activated complex through which CH3CH2I oxidatively adds to IrH(CO)3 in the gas phase to yield IrH(C2H5)I(CO)3, singlet path / ωB97X-D3(BJ) / d(C–I) of the breaking bond: 2.59 Å / Mayer bond order for the C-I bond being cleaved: 0.63 / Ir-C distance (forming bond): 2.77 Å / Mayer bond order between the bond-forming Ir and C atoms: 0.25 / Ir-I distance (forming bond): 2.75 Å / Mayer bond order between the bond-forming Ir and I atoms: 0.43
initial complex formed between Mo(CH2CHCHCH2)2 and CH3CH2I in the gas phase before the oxidative-addition step that yields Mo(CH2CHCHCH2)2(C2H5)I, triplet / ωB97X-D3(BJ) / scissile C–I bond distance: 2.13 Å / C–I Mayer BO (bond cleaved in the reaction): 0.99 / d(Mo–C) for the bond formed by the reaction: 3.88 Å / Mayer bond order (MBO) of the Mo–C bond created during the reaction: 0.00 / d(Mo–I) for the bond formed by the reaction: 2.71 Å / Mayer bond order (MBO) of the Mo–I bond created during the reaction: 0.57
the gas-phase oxidative addition Pt(acac)2 + CH3CH2I → Pt(C2H5)(acac)2I, acac: acetylacetonate / ωB97X-D3(BJ) / r_C–I (broken bond, product geometry): 3.29 Å / MBO(C···I) for the cleaved bond in the product: 0.04 / r_Pt–C (new bond, product geometry): 2.04 Å / Mayer bond order of the new Pt-C bond in the product: 0.95 / r_Pt–I (new bond, product geometry): 2.56 Å / Mayer bond order of the new Pt-I bond in the product: 0.91